When the (001) face of Dy<sub>4</sub>B<sub>4</sub>O<sub>11</sub>F<sub>2</sub> (C2/c, No. 15) (terminated by B over O and O, from the bulk band edges) is calculated with r²SCAN (remark: 4f levels left out), the ionisation energy is 7.2 eV.
When the (100) face of Ba<sub>2</sub>TaO<sub>3</sub>N (Cmcm, No. 63) (terminated by BaO over TaON, from the bulk band edges) is calculated with HSE06, the ionisation energy is 2.7 eV.
We ran r²SCAN+rVV10 on the (101) face of bismuth disulfide (BiS<sub>2</sub>) (P2<sub>1</sub>, No. 4) (terminated by S over Bi, from the bulk band edges) and found that its ionisation energy is 5.4 eV.
We ran r²SCAN+U on the (111) face of Sr<sub>2</sub>SnVO<sub>6</sub> (P2<sub>1</sub>/c, No. 14) (terminated by O (out of 4 O) over 3 O (out of 4 O) and O, from the bulk band edges) and found that its ionisation energy is 5.2 eV.
We ran r²SCAN on the (111) surface of Ba2TmNbO6 (Fm-3m) (ending in half a plane of Tm over BaO3, from the bulk band edges) (remark: 4f levels left out) and found that its ionisation energy is 3.2 eV.
When the (101) face of C<sub>7</sub>H<sub>6</sub>AgF<sub>3</sub>N<sub>4</sub>O<sub>3</sub>S (P2<sub>1</sub>, No. 4) (terminated by H over F (out of CNHF), CNH (out of CNHF) and 2 C, from the bulk band edges) is calculated with r²SCAN+rVV10, the ionisation energy is 5.8 eV.
We ran HSE06 on the (001) surface of LiSr3IrO6 (C2/c) (ending in O over LiSr, from the bulk band edges) and found that its ionisation energy is 4.8 eV.
When the (10-10) face of KNaThF<sub>6</sub> (P-3, No. 147) (terminated by half a layer of Na over F, from the bulk band edges) is calculated with r²SCAN, the ionisation energy is 7.9 eV.